{"compound": "amorphous InGaZnO4 of low density (5.24 g/cm³)", "system": "O atom (bonded to 2 Ga and 1 Zn; 3.60 Å from the defect) at interstitial H (charge -1; as H on metal; nearest metals In at 1.7 Å, Ga at 2.7 Å, Zn at 3.0 Å, Zn at 3.3 Å and Ga at 3.5 Å)", "method": "HSE06 on r²SCAN geometries", "remark": "such values missed their lab check; a learned potential made the glass; usually not the lowest form at this charge", "C_Q(¹⁷O) [MHz]": 6.79}